Calculated properties

Pb<sub>3</sub>Sn<sub>2</sub>GeP<sub>6</sub> (P31m, No. 157) | PBE+D3(BJ) (remark: doubtful: the cell and its end members may not have kept one structure) | E<sub>mix</sub> (ref. PbSnP<sub>2</sub> and PbGeP<sub>2</sub>, both P3m1) -3.831 meV atom⁻¹